Computed values

Q: What does GGA-PBEsol give for diffusion of the Si vacancy along the (114)[1-10] symmetric tilt grain boundary in C11b WSi2 (remark: not checked against measurements)?
A: The energy of the defect at the boundary minus that of the same defect in bulk WSi2 is -2.10 eV.